| Compound | Space group | Theory | Result |
|---|---|---|---|
| Hf2Pd2In | #127 | r2SCAN | number of electrons in occupied 5d states per Hf atom 2.9; Hf 5d-band center vs. EF (occupied states) -2.67 eV; number of electrons in occupied 4d states per Pd atom 9.1; Pd 4d-band center vs. EF (occupied states) -4.13 eV; number of electrons in occupied 5s states per In atom 1.1; In 5s-band center vs. EF (occupied states) -6.13 eV |
| sodium tricyanomelaminate trihydrate | #190 | r²SCAN+rVV10 | number of electrons in occupied 2p states per C atom 2.0; band center ε_2p − E_VBM of occupied C states -5.27 eV; number of electrons in occupied 2p states per O atom 5.1; band center ε_2p − E_VBM of occupied O states -3.99 eV; number of electrons in occupied 2p states per N atom 3.8; band center ε_2p − E_VBM of occupied N states -3.24 eV |
| YRh2Ir | R-3m | r2SCAN | number of electrons in occupied 4d states per Y atom 2.0; Y 4d-band center vs. EF (occupied states) -2.54 eV; number of electrons in occupied 4d states per Rh atom 8.2; Rh 4d-band center vs. EF (occupied states) -2.77 eV; number of electrons in occupied 5d states per Ir atom 8.0; Ir 5d-band center vs. EF (occupied states) -2.76 eV |
| Rb3Ce2PaS6 | #12 | r²SCAN+rVV10 | number of electrons in occupied 5f states per Pa atom 1.9; Pa 5f-band center vs. EF (occupied states) -1.44 eV; number of electrons in occupied 3p states per S atom 4.8; S 3p-band center vs. EF (occupied states) -4.12 eV |
| FeCo6Ni5 | #71 | r2SCAN | number of electrons in occupied 3d states per Fe atom 6.7; Fe 3d-band center vs. EF (occupied states) -3.20 eV; number of electrons in occupied 3d states per Co atom 7.7; Co 3d-band center vs. EF (occupied states) -2.96 eV; number of electrons in occupied 3d states per Ni atom 8.8; Ni 3d-band center vs. EF (occupied states) -2.42 eV |
| yttrium dialuminide | #194 | r2SCAN | number of electrons in occupied 4d states per Y atom 2.2; Y 4d-band center vs. EF (occupied states) -1.80 eV; number of electrons in occupied 3p states per Al atom 2.2; Al 3p-band center vs. EF (occupied states) -3.05 eV |
| YPt2O4 | I41/a | r2SCAN | number of electrons in occupied 4d states per Y atom 1.1; Y 4d-band center vs. EF (occupied states) -4.43 eV; number of electrons in occupied 5d states per Pt atom 8.1; Pt 5d-band center vs. EF (occupied states) -3.02 eV; number of electrons in occupied 2p states per O atom 4.9; O 2p-band center vs. EF (occupied states) -4.21 eV |
| Ba4Au3Ge20 | Pm-3n | r2SCAN | number of electrons in occupied 4p states per Ge atom 2.9; Ge 4p-band center vs. EF (occupied states) -3.40 eV |
| LaYPt2Ga2 | #164 | r2SCAN | number of electrons in occupied 5d states per Pt atom 8.9; Pt 5d-band center vs. EF (occupied states) -3.44 eV; number of electrons in occupied 4s states per Ga atom 1.2; Ga 4s-band center vs. EF (occupied states) -6.59 eV; number of electrons in occupied 4p states per Ga atom 2.2; Ga 4p-band center vs. EF (occupied states) -2.59 eV |
| NbW2Mo3 | #65 | r2SCAN | number of electrons in occupied 4d states per Nb atom 4.2; Nb 4d-band center vs. EF (occupied states) -2.65 eV; number of electrons in occupied 5d states per W atom 4.9; W 5d-band center vs. EF (occupied states) -2.82 eV; number of electrons in occupied 4d states per Mo atom 5.2; Mo 4d-band center vs. EF (occupied states) -2.77 eV |
| Y6InSi2 | #71 | r2SCAN | number of electrons in occupied 3p states per Si atom 3.1; Si 3p-band center vs. EF (occupied states) -2.60 eV |
| Sc7Au2Te2 | #44 | r2SCAN | number of electrons in occupied 3d states per Sc atom 1.9; Sc 3d-band center vs. EF (occupied states) -1.69 eV; number of electrons in occupied 5d states per Au atom 9.5; Au 5d-band center vs. EF (occupied states) -5.48 eV; number of electrons in occupied 5s states per Te atom 1.7; Te 5s-band center vs. EF (occupied states) -12.71 eV |